{"formula": "CaMgAu2", "sg": "R-3m, #166", "xc": "r2SCAN", "reflectivity for light of wavelength 450 nm [%]": 65, "reflectivity for light of wavelength 550 nm [%]": 70, "reflectivity for light of wavelength 633 nm [%]": 65, "reflectivity for light of wavelength 650 nm [%]": 66}
{"formula": "BaRhZn2Ga", "sg": "P4/mmm", "xc": "r2SCAN", "reflectivity for light of wavelength 450 nm [%]": 49, "reflectivity for light of wavelength 550 nm [%]": 43, "reflectivity for light of wavelength 633 nm [%]": 41, "reflectivity for light of wavelength 650 nm [%]": 41}
{"formula": "Zr2Rh3Cd", "sg": "P-3m1", "xc": "r2SCAN", "reflectivity for light of wavelength 450 nm [%]": 44, "reflectivity for light of wavelength 550 nm [%]": 46, "reflectivity for light of wavelength 633 nm [%]": 47, "reflectivity for light of wavelength 650 nm [%]": 48}
{"formula": "MgIn2Ga4", "sg": "Cmmm, #65", "xc": "r2SCAN", "reflectivity for light of wavelength 450 nm [%]": 87, "reflectivity for light of wavelength 550 nm [%]": 86, "reflectivity for light of wavelength 633 nm [%]": 87, "reflectivity for light of wavelength 650 nm [%]": 87}
{"formula": "Nb14MoZn", "sg": "P4/mmm, #123", "xc": "r2SCAN", "reflectivity for light of wavelength 450 nm [%]": 56, "reflectivity for light of wavelength 550 nm [%]": 63, "reflectivity for light of wavelength 633 nm [%]": 69, "reflectivity for light of wavelength 650 nm [%]": 69}
{"formula": "LiCaSnN", "sg": "I4mm, #107", "xc": "r2SCAN", "reflectivity for light of wavelength 450 nm [%]": 36, "reflectivity for light of wavelength 550 nm [%]": 37, "reflectivity for light of wavelength 633 nm [%]": 54, "reflectivity for light of wavelength 650 nm [%]": 55}
{"formula": "Pt15Zn4Sb", "sg": "P4/mmm, #123", "xc": "r2SCAN", "reflectivity for light of wavelength 450 nm [%]": 61, "reflectivity for light of wavelength 550 nm [%]": 63, "reflectivity for light of wavelength 633 nm [%]": 63, "reflectivity for light of wavelength 650 nm [%]": 63}
{"formula": "PtAuBi6", "sg": "R-3, #148", "xc": "r²SCAN+rVV10", "reflectivity for light of wavelength 450 nm [%]": 69, "reflectivity for light of wavelength 550 nm [%]": 70, "reflectivity for light of wavelength 633 nm [%]": 74, "reflectivity for light of wavelength 650 nm [%]": 75}